Calculated properties

## rock-salt GaN
r²SCAN + spin-orbit coupling results
remark: The undoped crystal's own electrons and holes change the coefficient by 10 μV/K or more up to 10¹⁸ per cm³ at 900 K, and the second set's often at heavier doping and lower temperature too. Those values hang on the gap, and on giving electrons and holes the same relaxation time. r2SCAN usually makes a gap too narrow. HSE06 gives these bands a gap of 1.90 eV
n_i(900 K): 1.8e+17 cm^-3

## pyrochlore Y2Ge2O7 (Fd-3m), electrons
HSE06 + spin-orbit coupling results
thermopower at 900 K for a doping level of 1e+18 cm⁻³: -496 uV/K
thermopower at 900 K for a doping level of 1e+19 cm⁻³: -301 uV/K
thermopower at 900 K for a doping level of 1e+20 cm⁻³: -127 uV/K

## GeP2S6 (#146), at 600 kelvin
r²SCAN+rVV10 results
lattice thermal conductivity: 3.0 W/mK
lattice contribution to thermal conductivity in the isotopically pure limit: 3.1 W/mK
phonon thermal conductivity for a grain size of 100 nm: 2.2 W/mK
lattice thermal diffusivity (D_lat): 1.6 mm²/s
heat capacity at constant volume (C_v): 1.86 MJ/(m³ K)
anharmonic phonon line width in % of frequency (heat-capacity-weighted average): 3.7

## Ga2Se4Sr (#66), at 600 kelvin
r²SCAN+rVV10 results
grain-interior phonon thermal conductivity parallel to a at 100 nm grain size: 1.6 W/mK
intragrain lattice thermal conductivity along b for a grain size of 100 nm: 0.87 W/mK
lattice thermal conductivity along the c axis within a single 100 nm grain: 0.81 W/mK

## H4K2Pd (#139), n-type conduction
r²SCAN + spin-orbit coupling results
thermopower at room temperature for a doping level of 1e+18 cm⁻³: -498 uV/K
thermopower at room temperature for a doping level of 1e+19 cm⁻³: -302 uV/K
thermopower at room temperature for a doping level of 1e+20 cm⁻³: -137 uV/K
thermopower at room temperature for a doping level of 1e+21 cm⁻³: -53 uV/K

## HgSb2 (#164)
DFT-r2SCAN results
plasma frequency: 5.1 eV
RMS Fermi speed: 1.00 ×10⁶ m/s
logarithmic average phonon frequency ω_log: 6.2 meV
λ-weighted rms phonon frequency √⟨ω²⟩: 8.5 meV
electron-phonon coupling constant λ times mean square phonon energy: 57 meV²
λ-weighted median phonon energy: 5.6 meV

## CoMg14O16Zn (#123)
r²SCAN+U results
phonon free energy at 50 K: 72 meV atom⁻¹
phonon free energy at 100 K: 71 meV atom⁻¹
phonon free energy at 200 K: 67 meV atom⁻¹
phonon free energy at 298 K: 55 meV atom⁻¹
phonon free energy at 600 K: -15 meV atom⁻¹
phonon free energy at 1000 K: -164 meV atom⁻¹

## AlBeClNa4O12Si4 (#82), n-type conduction
HSE06 + spin-orbit coupling results
thermopower at 600 K for a doping level of 1e+18 cm⁻³: -496 uV/K
thermopower at 600 K for a doping level of 1e+19 cm⁻³: -301 uV/K
thermopower at 600 K for a doping level of 1e+20 cm⁻³: -126 uV/K

## KSrVO4 (P212121), at 300 K
DFT-r2SCAN results
lattice thermal conductivity along the a axis: 1.5 W/mK
lattice thermal conductivity κ_l in the b direction: 1.7 W/mK
LTC along the c-axis: 1.4 W/mK

## CuPbY (#186)
HSE06 + spin-orbit coupling results
intrinsic S at room temperature: -15 uV/K
intrinsic S at 600 K: -27 uV/K
intrinsic S at 900 K: -34 uV/K

## HfO2 (Pca21), holes
PBEsol on HSE06 bands + spin-orbit coupling results
multivalley density of states effective mass (300 K): 2.5 m0
effective DOS at room temperature: 10 ×10¹⁹ per cm³
model-predicted Seebeck coefficient α at a doping level of 1e18 cm⁻³ and T = 300 K: 570 uV/K
modelled peak thermoelectric power factor at room temperature: 3.9 μW/(cm K²)
optical permittivity ε_opt: 4.40
static dielectric constant: 23.4

## CrVO4-type O4PTi, at 300 kelvin
r²SCAN+U results
cubic force at classical thermal amplitudes (% of harmonic): 13
% of heat-carrying phonon scattering from 4ph processes: 4
percentage of lattice thermal conductivity from wave-like tunnelling: 2

## CuGd2O14S2Te2 (#2)
r²SCAN and HSE06 results
optical permittivity ε_opt: 3.32
ε_ionic: 6.06
refractive index: 1.82
birefringence magnitude: 0.115
optical reflectivity at photon energies below E_g: 0.085
optical polarizability: 29.8 Å³ per formula unit

## monoclinic TiO (C2/m), at 300 K
r²SCAN+U results
median phonon MFP for thermal transport: 65 nm
median v_g of heat-carrying phonons: 4.2 km s⁻¹
median τ of heat-carrying phonons: 13 ps

## B2O5Sr2 (#14), at 300 kelvin
DFT-r2SCAN results
grain-interior phonon thermal conductivity parallel to a at 100 nm grain size: 1.9 W/mK
intragrain lattice thermal conductivity along b for a grain size of 100 nm: 1.8 W/mK
lattice thermal conductivity along the c axis within a single 100 nm grain: 1.5 W/mK

## BaSn2Sr3 (#26), at 600 kelvin
DFT-r2SCAN results
median phonon MFP for thermal transport: 6.9 nm
median v_g of heat-carrying phonons: 1.6 km s⁻¹
median τ of heat-carrying phonons: 3.7 ps